Crystal	Space group	System	Theory	Remark	Result
a-SiO₂, surface OH number density = 4.1 per nm²	-	etch step (*O)2SiF(OH) + HF(g) + HF(g) → (*O)SiF2(OH) + *OH + HF(g) (HF breaking the Si-O back bond, with a second HF as the proton's relay), site with one Si atom initially bonded to one F (1.59 Å) and three O (1.59, 1.61, 1.63 Å), 1.45 nm² surface cell	rev-vdW-DF2//r2SCAN+rVV10	r2SCAN+rVV10 missed its lab check on barriers; a better way to the gas may need less; one patch of a glass that a learned potential made; one site of one small amorphous model; the reference surface relaxed to a lower form; the surface is metastable, as it has a lower form	overall barrier (largest rise from any state to a later one, desorption included) 0.87 eV
diffusion of the Rh self-interstitial along the Σ3 (112)[1-10] symmetric tilt grain boundary in CsCl-type RhAl	-	-	RPBE	not checked against measurements	migration barrier (along [1-10]) 0.67 eV; migration barrier (along [11-1]) 1.21 eV; migration barrier in the easiest direction minus the bulk's 0.19 eV; migration barrier in the easiest direction minus the bulk's, plus the segregation energy -2.23 eV
the reaction CCHCH2CHC* → CCHCHCHC* + H* on Ir(111)	-	-	RPBE//rev-vdW-DF2	-	activation barrier from the adsorbed reactant 1.23 eV
clean Mo(110)	-	surface Mo atom (bonded to 10 Mo, and to C and Mo of the adsorbate; level with the adsorbate-free surface's top heavy atom) beside the adsorbed product of the step Mo(CO)6 → Mo(CO)5* + CO*, surface concentration Γ = 0.89 nm⁻²	r2SCAN on r2SCAN+rVV10 geometries	the product may have lower forms	Bader charge of Mo (ground state) 0.19 e; Bader charge of Mo (with the core hole, counting its charge) -0.28 e
interstitial H near the interface of SiO₂ on Si₀.₇₅Ge₀.₂₅(001) strained to Si	-	z = 1.9 Å into a-SiO₂ (z = 0 at interface 2), nearest bonded atoms 1 O at q = +1 and 1 Si at q = -1	HISS	one site in one model; shallow levels aren't counted; a lower state of another sort isn't counted; its depth differs with its charge	stable charge with the Fermi level at the VBM of Si0.75Ge0.25 1 e; stable charge with the Fermi level at the CBM of Si0.75Ge0.25 -1 e
H atom in an interstitial position near the boundary between monoclinic HfO₂(001) and amorphous SiO₂	-	z = 0.5 Å into a-SiO₂ (z = 0 at interface 2), nearest bonded atoms 1 O at q = +1 and 2 Hf at q = -1	hybrid DFT (HSE06)	one site in one model	net spin moment (charge state +1) 0.00 μB; length of the H atom's shortest bond, to O (charge state +1) 0.966 Å; intrinsic atomic orbital (IAO) charge of the H atom (charge state +1) 0.41 e
MeOH adsorbed on hydroxylated monoclinic HfO2(-111), with 2.3 terminal OH, 2.3 bridging OH and 2.3 H2O per nm²	-	coverage 0.76 per nm², intact	r2SCAN+rVV10	-	deformation energy of the surface 0.19 eV; deformation energy of the adsorbate 0.04 eV; interaction energy of the deformed adsorbate and surface -1.44 eV; nonlocal dispersion term of the adsorption energy -0.22 eV; zero-point energy change on adsorption 0.07 eV; highest harmonic wavenumber of the adsorbate 3536 cm-1
MgCu2-type Al₂Sr	Fd3̄m, No. 227	r2SCAN lattice parameters and atomic positions	hybrid DFT (HSE06)	-	product ρλ of resistivity and mean free path (constant mean free path) 13.1 ×10⁻¹⁶ Ω m²
gaseous ZrI2	-	name: zirconium diiodide	ωB97M-V//ωB97X-D3(BJ)	-	change in the cation's energy on relaxing from the neutral's geometry -0.24 eV
CH₃C(CH₂)CH₃ adsorption on Ru/Si-terminated CsCl-type RuSi(110)	-	-	optB88-vdW//rev-vdW-DF2	the same calculation in rev-vdW-DF2 missed its lab check	adsorption energy (negative if bound) -0.82 eV; formation energy (against CH4(g) and H2(g)) 2.45 eV
Cu₂O(100) with a bridging OH density of 5.6 nm⁻², as a model of the native oxide on Cu	-	reaction HfI4 → HfI3* + I* (with one of the surface's OH pulled off it and onto the Hf in the product's settled form), 1.43 nm² periodic slab, gas held at 10 Pa	transition-state theory on optB88-vdW//r2SCAN+rVV10	r2SCAN+rVV10 missed its lab check on sticking probabilities; a lower path may exist; includes a rearrangement of the surface; the saddle covers only part of the step	log10 of the net rate per site in s⁻¹, ignoring competing reactions (150 °C) 4.0; log10 of the net rate per site in s⁻¹, ignoring competing reactions (250 °C) 3.9; log10 of the net rate per site in s⁻¹, ignoring competing reactions (350 °C) 3.9; log10 of the net rate per site in s⁻¹, ignoring competing reactions (450 °C) 3.1
Sc-doped monoclinic ZrO₂ (P21/c) with Sc on 6.25% of cation sites and charge-compensating vacancies on 1.56% of O sites	-	no applied stress, one SQS realization with cell contents Zr₃₀Sc₂O₆₃	r2SCAN+rVV10	not checked against measurements	mean optical permittivity 4.83
H-covered (0001) surface of GaN	-	reaction GaCl3(g) + H* → GaCl2* + HCl(g) (exchange with a surface group; the molecule's Cl atom bonds to the surface group's H atom, and the rest of the molecule stays on the surface) at a surface Ga atom, 75% H coverage of the top-layer atoms, lateral cell area 1.05 nm²	transition-state theory on rev-vdW-DF2//r2SCAN+rVV10	not checked against measurements; a lower path may exist	log10 of the rate of crossing the barrier in s⁻¹ (from the gas at 1 Torr, per free site, 700 °C) 1.1; log10 of the rate of crossing the barrier in s⁻¹ (from the gas at 1 Torr, per free site, 900 °C) 1.3; log10 of the rate of crossing the barrier in s⁻¹ (from the gas at 1 Torr, per free site, 1100 °C) 1.5; log10 of the rate constant of crossing the barrier in s⁻¹ (from the adsorbed state, 700 °C) 5.7; log10 of the rate constant of crossing the barrier in s⁻¹ (from the adsorbed state, 900 °C) 7.0; log10 of the rate constant of crossing the barrier in s⁻¹ (from the adsorbed state, 1100 °C) 7.9
amorphous In-Ga oxide (In:Ga = 1:5)	-	Ga atom (bonded to 5 O; 3.27 Å from the defect) at interstitial H (charge -1; as H on metal; nearest metals Ga at 1.6 Å, Ga at 2.6 Å, Ga at 3.1 Å, Ga at 3.2 Å and Ga at 3.3 Å)	DFT (r2SCAN)	such values missed their lab check; a learned potential made the glass; usually not the lowest form at this charge	quadrupole coupling C_Q of ⁷¹Ga 16.9 MHz; field-gradient asymmetry η 0.33
a 2-atom Ta cluster on a free monolayer of MoS2, with one top S in 16 missing	-	lowest form found, unreacted with the surface	HSE06+D3(BJ)//r2SCAN+rVV10	the same calculation in r2SCAN+rVV10 missed its lab check; each separated part has a vacancy of its own; rests on an intact structure that is metastable against reacting with the surface; the flat form isn't level	binding energy per atom against isolated adatoms (positive if bound) -0.68 eV; energy to detach one atom as an isolated adatom -1.35 eV
bulk MgO	Fm-3m	etch reaction MgO(s) + 2 HCl(g) + CO(g) → MgCl2(CO)(g) + H2O(g)	rev-vdW-DF2//r2SCAN+rVV10	only r2SCAN+rVV10 has a lab check's verdict	overall reaction energy per atom removed 0.88 eV